First-principles data

crystal & theory & remark & r‡(C–C), breaking bond [Å] & rigid-slab imaginary frequency at the first-order saddle point, given as a positive number [cm⁻¹] & net Bader charge on the adsorbate in the activated complex [e] & ΔZPE‡ (forward) [eV] \\
\hline
breakdown of CHCHCHCCCHO already adsorbed on molybdenum (110) into CHCCCHO* and C$_2$H$_2$* & rev-vdW-DF2 & - & 1.92 & 226 & -2.95 & -0.09 \\
CHCCHCHCHC* → CCHCHCHC* + CH* step on ruthenium/silicon-terminated CsCl-type RuSi(110) & rev-vdW-DF2 & the barrier may be too low, as DFT didn't follow the whole path & 2.05 & 284 & -2.90 & -0.09 \\
the reaction CH3C(C)C* → CH3CC* + C* on Rh(111) & rev-vdW-DF2 & - & 2.13 & 350 & -0.60 & -0.07 \\
breakdown of CCHCHCC(C)O already adsorbed on iridium (111) into CCHCHC* and CCO* & rev-vdW-DF2 & - & 1.98 & 480 & -1.00 & -0.08 \\